r2SCAN + T-matrix and Boltzmann transport predicts that W<sub>C</sub> in 4H-silicon carbide (4H, 1×10²⁰ cm⁻³ of neutral W_C(h), relaxed off-center, W_i–V_C-like, isotropic average) (remark: this method missed its lab check) has a reduction in lattice thermal conductivity at room temperature of 76 % and a Δ(1/κ) at room temperature of 7.6 m K/kW.